Computed values

| crystal | case | functional | remark | out-of-plane IR intensity per cell [km/mol] |
|---|---|---|---|---|
| clean (111) surface of rhodium | band of the symmetric C-H stretch of CH3 bonded to C (the higher in wavenumber of 2 such; one mode per cell) at the reacting site after the step ZnEt2 → ZnEt* + Et*, 1.0 nm² cell | GGA-PBEsol | not checked against measurements; the product may have lower forms | 15 |
| clean (0001) surface of ruthenium | band of the symmetric Ru-N stretch of N bonded to C and three Ru (mixed with the motion of the slab's own bonds; one mode per cell) at the reacting site after the step NMe2* → NMe* + CH3* (earlier: NMe2 is adsorbed alone), 1.0 nm² cell | r²SCAN+rVV10 | not checked against measurements; the product may have lower forms | 0.1 |
| Q³ α-cristobalite SiO2(101) surface (4.9 SiOH nm⁻²) | band of the Si-O stretch of OH bonded to Si (mixed with the motion of the slab's own bonds; bend of OH bonded to Si; the higher in wavenumber of 2 such; 4 modes per cell) at the reacting site before the step Ga-O-H* + HfCl4 → Ga-O-HfCl3* + HCl (earlier: GaMe3 binds at O-H and loses Me as CH4, then H2O replaces the grafted group's Me with OH, releasing CH4 (twice)), 1.6 nm² cell | GGA-PBEsol | not checked against measurements; another conformer than in r2SCAN+rVV10 | 34 |
| fully OH-covered Si-face 4H-SiC(0001) surface (one OH on each surface Si) | band of the O-H stretch of weakly hydrogen-bonded OH bonded to Si (6 modes per cell) at the reacting site after the step O-H* + MoO2Cl2 → O-MoO2Cl* + HCl, 1.0 nm² cell | rev-vdW-DF2 | not checked against measurements; an idealized termination; the product may have lower forms | 90 |
| Si(110) with adsorbed H covering the rest of the surface | band of the Ge-H stretch of GeH3 bonded to Ge (mixed with the Si-H stretch of SiH bonded to three Si; 2 modes per cell) at the reacting site after the step Ge2H6(g) → GeH3* + GeH3* (at two bonded surface atoms (bare Ge and bare Ge)), 1.3 nm² cell | r²SCAN+rVV10 | not checked against measurements; the product may have lower forms | 7.1 |
| (0001) surface of β-Si3N4 bearing 6.0 NH2 and 6.0 NH per square nanometer | band of the Si-N stretch of NH2 bonded to Hf and Si (2 modes per cell) at the reacting site after the step N-HfCl(NH2)2* + NH3 → N-Hf(NH2)3* + HCl (earlier: HfCl4 binds at N-H and loses Cl as HCl, then NH3 replaces the grafted group's Cl with NH2, releasing HCl (twice)), 1.5 nm² cell | rev-vdW-DF2 | not checked against measurements; the product may have lower forms; less sure, as it couples to atoms that were held | 4.4 |
| amorphous InGaZnO4 with 6.9 OH per nm² | band of the Ga-O stretch of OH bonded to Ga (one mode per cell) at the reacting site after the step O-SiH2(NEt2)* + H2O → O-SiH2(OH)* + HNEt2 (earlier: SiH2(NEt2)2 binds at O-H and loses NEt2 as HNEt2), 1.2 nm² cell | r²SCAN+rVV10 | not checked against measurements; one small patch, and a learned potential made the glass; the product may have lower forms | 12 |
| clean (110) surface of molybdenum | band of the skeletal bend at CH bonded to two C and three Mo (the 2nd highest in wavenumber of 5 such; 2 modes per cell) at the reacting site after the step Pt(MeCp)Me3 → Pt(MeCp)Me2* + Me*, 1.1 nm² cell | GGA-PBEsol | not checked against measurements; other bonds also changed, which the equation doesn't show; the product may have lower forms | 2.0 |
| clean (110) surface of tungsten | band of the Hf-Cl stretch of Cl bonded to Hf (one mode per cell) at the reacting site after the step HfCl4 → HfCl3* + Cl*, 1.1 nm² cell | GGA-PBEsol | not checked against measurements; the product may have lower forms | 20 |
| Ir(111)-(2×2)-O (fcc hollow, 1/4 ML) | band of the bend of CH bonded to two C and Ir (mixed with the C-C stretch of CH bonded to two C and Ir; the highest in wavenumber of 6 such; one mode per cell) at the reacting site after the step RuCp2 → Ru(C5H5)* + C5H5*, 1.0 nm² cell | rev-vdW-DF2 | not checked against measurements; the product may have lower forms | 0.0 |
| clean Ge(001)-(2×1) surface | band of the wag of BH2 bonded to two Ge (one mode per cell) at the reacting site after the step BH3(g) → BH2* + H* (at the two atoms of one dimer (bare Ge and bare Ge)), 2.6 nm² cell | r²SCAN+rVV10 | not checked against measurements; other bonds also changed, which the equation doesn't show; the product may have lower forms | 0.8 |
| hydroxylated m-HfO2(-111) surface (OH coverage: 2.3 nm⁻² terminal, 2.3 nm⁻² bridging) | band of the skeletal bend at Hf bonded to six O (mixed with the In-O stretch of O bonded to two Hf and In; symmetric Hf-O stretch of O bonded to two Hf and In; one mode per cell) at the reacting site after the step O-H* + InMe3 → O-InMe2* + CH4, 1.3 nm² cell | rev-vdW-DF2 | not checked against measurements; the product may have lower forms | 130 |